Calculated properties

r2SCAN+D3(BJ) gives HfTaS₂Se₂ (No. 12) an enthalpy of formation of -1.36 eV atom⁻¹.
v2-sregTM predicts that K2CAs2 (I4/mmm) has a calculated band-gap energy of 1.27 eV.
r2SCAN gives BaCa2CdSi2O8 (P-3m1) a conduction-band effective mass of 0.43 m₀.
HSE06 gives NaBaAgHfS4 (P-42c) a calculated band-gap energy of 2.68 eV.
LDA predicts that tetragonal ZnAl<sub>2</sub>HfN<sub>4</sub> (I-42m, no. 121) has an enthalpy of formation of -1.37 eV atom⁻¹.
SevenNet-l3i5 (machine-learned potential) gives GeSi7 (R-3m) a volume per atom of 23.4 Å3/atom.
r2SCAN+D3(BJ) predicts that RbTaCl6 (Cmme) (at 2.5 GPa) (remark: doubtful) has a conduction-band effective mass of 2.03 m₀.
PBEsol gives monoclinic Ag<sub>9</sub>Cu (C2/m, no. 12) (uniaxial strain ε = -1% along [001]) a density of states within about 0.2 eV of the Fermi energy of 0.254 states/eV per atom, a strain energy of 0.540 meV atom⁻¹ and a stress along the uniaxial loading direction (positive for tension) of -0.996 GPa.